When RuO$_4$ on Si-CH$_3$-terminated α-cristobalite SiO$_2$(101) (4.9 Si-CH$_3$ per nm²) (adsorbed without dissociation, 0.61/nm²) is calculated with ωB97M-V//r²SCAN+rVV10 (remark: not checked against measurements; at best metastable, as a reacted form is lower in r2SCAN+rVV10), the energy of adsorption, negative when adsorption is favorable is -0.33 eV.
When oxygen vacancy, low-density amorphous InGaZnO$_4$, 4.75 g/cc (168-atom supercell, sample 1) is calculated with DD-PBE0 + transition-state theory with r²SCAN prefactors (remark: a learned potential made the glass; not checked against measurements), the Arrhenius E$_a$ of defect diffusivity D, charge +2, 100–400 °C is 1.59 eV and the log D$_0$ (base 10, D$_0$ in cm²/s) from the Arrhenius relation D = D$_0$ exp(-E$_a$/kT), q = +2, 100 to 400 °C is -1.6.
We ran rev-vdW-DF2 on SiH2N(C(CH3)(NCH(CH3)2))(CH(CH3)2) adsorbed on Ni/Si-terminated NiSi(010) (axes b < a < c) and found that its r(N–Si) within the adsorbate is 1.75 Å and its maximum Si–H bond distance in the adsorbate is 1.63 Å.
When thermal IrAl ALD (starting surface: Al/Ir-terminated IrAl(110), precursor order: Ir(CH$_2$CHCH$_2$)(CO)$_3$, AlH$_3$(N(CH$_3$)$_3$)) (doses: 10 Pa for 2 s then 100 Pa for 10 s, with 5 s purges) is calculated with a mean-field microkinetic model on RPBE//rev-vdW-DF2 (worse than guessing on published processes) (remark: this model missed its lab check; growth from the precursor alone may be false; the model has no sink for the precursor's carbon, so any that stays limits growth; the cycles deposit an excess of the co-reactant's metal, with solid C favoured; the co-reactant alone keeps depositing its own metal), the net Al loading per cycle at T = 100 °C is 2.6 atoms/nm² and the net Ir loading per cycle at T = 100 °C is 0.11 atoms/nm².
We ran r²SCAN+rVV10 on layered hexagonal (held flat) GaN with Sc on 20.8% of the cation sites (stress-free, one quasi-random Ga38Sc10N48 cell) and found that its mean net Bader charge of Ga is 1.69 e, its mean net Bader charge of Sc is 1.90 e and its mean net Bader charge of N is -1.73 e.
When N2H4 adsorbed on hydroxylated α-Al2O3(0001), with 15.3 bridging OH per nm² (coverage 0.73 per nm², intact) is calculated with HSE06-D3//r²SCAN+rVV10 (remark: not checked against measurements), the energy of adsorption, negative when adsorption is favorable is -0.68 eV.
When tin at the Σ5 (001) twist grain boundary in body-centered cubic molybdenum (area per solute atom of 0.99 nm²) is calculated with RPBE (remark: only its sign in r2SCAN was checked against measurements), the change in Griffith work of interfacial separation per solute atom (Rice-Wang, negative if embrittling), solute at the energetically preferred site on either fracture surface is -1.90 eV.
We ran HSE06 on amorphous indium gallium zinc oxide (In:Ga:Zn = 3:1:2 in atomic ratio) with interstitial oxygen (peroxide dumbbell when relaxed at charge 0, O–Ga 1.92 Å and O–Zn 1.98 Å at one end, O–Ga 2.02/2.09 Å at the other) (remark: a learned potential made the glass; not checked against measurements, and a related check on crystals missed; one site in one model) and found that its transition level (2-/0) above E$_v$ is 1.58 eV.
We ran r²SCAN+rVV10 on wz-GaN:Ca,Hf with 16.7% Ca and 16.7% Hf as percentages of all cation sites (fully relaxed, one Ga$_{32}$Ca$_8$Hf$_8$N$_{48}$ SQS, uniform switching through the layered hexagonal (P6_3/mmc) structure) (remark: not checked against measurements) and found that its polarisation switching barrier is 238.1 meV per formula unit, its energy difference between the reversed and initial states at fixed dopant positions is -2.9 meV per formula unit and its P$_s$ along c (ΔP/2) is 114.4 μC cm⁻².
When In replacing Hf in monoclinic HfO$_2$ (charge +1, spin 1, about C1 symmetry, nucleus: O with 3 Hf at 2.10 to 2.15 Å and 1 O at 2.32 Å, 5.04 Å from the atom with the most spin) is calculated with HSE06 (remark: a lower, rearranged state exists), the ¹⁷O HFC principal value A$_{ii}$ (lowest in magnitude) is 1.67 MHz, the intermediate-magnitude principal value of the ¹⁷O hyperfine tensor is 2.16 MHz, the largest-magnitude principal value of the ¹⁷O hyperfine tensor is -78.7 MHz and the core contribution to the ¹⁷O Fermi contact term is 22.9 MHz.
When the reactant complex of the gas-phase reaction HfCpCl3 + SiH3NHSiH3 → Hf(N(SiH3)2)CpCl2 + HCl (singlet; second reactant: a molecular model of an imide bridge; surface modeled: silicon nitride) is calculated with PW6B95-D3(BJ)//ωB97X-D3(BJ) (remark: not checked against measurements), the H − H(separated reactants) at 298 K is -40.6 kJ mol⁻¹.
We ran RPBE//rev-vdW-DF2 on the reaction IrCl* → Ir* + Cl* on Ir(111) and found that its activation energy from the adsorbed reactant is 1.41 eV.